1. Cr2O2(BO3) (#15): PBE volume 9.1 Å³/atom